Calculated properties

Within MACE-MPA-0 (machine-learned potential), the zinc hafnium oxide ZnHfO<sub>3</sub> (space group R3c, no. 161) (remark: doubtful) is found to have a G<sub>VRH</sub> of 86.80 GPa, a Young's modulus (Voigt–Reuss–Hill average) of 225.4 GPa, a ν<sub>VRH</sub> of 0.299, a polycrystalline longitudinal sound velocity of 6.134 km s⁻¹, a transverse elastic wave velocity in the polycrystal of 3.287 km s⁻¹ and a Debye temperature (elastic) of 476.5 K.
Within r2SCAN meta-GGA, GeO (space group P213) (remark: without LO-TO splitting) is found to have a highest Γ-point phonon frequency of 468 1/cm.
Within r2SCAN0, GeO<sub>2</sub> (space group Pnma, no. 62) is found to have a calculated energy gap of 6.1 eV. Measurements on GeO2 (rutile, P42/mnm) find a band gap of 4.68 eV.
cinnabar HgTe (-1% biaxial strain in the (11-20) plane) was studied in PET-OMAD-S (machine-learned potential), where its energy relative to the unstrained structure equals 1.105 meV atom⁻¹ and its ⟨σ<sub>∥</sub>⟩ (tension positive) equals -0.579 GPa.